Simulation summary

triclinic Y$_{4}$Al$_{4}$O$_{11}$ [P1, #1] / r²SCAN / ρ 5.23 g/cc / energy above the convex hull of competing phases 82 meV atom⁻¹ / energy of cohesion 6.72 eV atom⁻¹
orthorhombic UCoNi [Imma, #74] / r²SCAN / ρ 13.99 g/cc / energy above the convex hull of competing phases 55 meV atom⁻¹ / total density of states (TDOS) at E$_{F}$ 0.88 per eV per atom
TbFe6Ga6 [Immm, No. 71] / r²SCAN / ρ 8.19 g/cc / energy above the convex hull of competing phases -6 meV atom⁻¹ / total density of states (TDOS) at E$_{F}$ 0.41 per eV per atom
triclinic TlPdF$_{6}$ [P$\bar{1}$, #2] / r2SCAN+rVV10 / ρ 6.46 g/cc
B2 ScCu [Pm$\bar{3}$m, #221] / r2SCAN+rVV10 / ρ 5.37 g/cc / energy above the convex hull of competing phases -36 meV atom⁻¹ / energy of cohesion 4.44 eV atom⁻¹ / total density of states (TDOS) at E$_{F}$ 0.61 per eV per atom
monoclinic GaAl$_{2}$P$_{3}$ [Cc, #9] / r²SCAN / ρ 2.93 g/cc / energy above the convex hull of competing phases 3 meV atom⁻¹ / energy of cohesion 4.03 eV atom⁻¹
monoclinic La$_{2}$N$_{2}$S [C2/c, #15] / r²SCAN / ρ 5.86 g/cc / energy above the convex hull of competing phases -45 meV atom⁻¹ / energy of cohesion 5.87 eV atom⁻¹
orthorhombic SiSe [Cmc2$_{1}$, #36] / r2SCAN+D4 / ρ 3.61 g/cc / energy above the convex hull of competing phases 48 meV atom⁻¹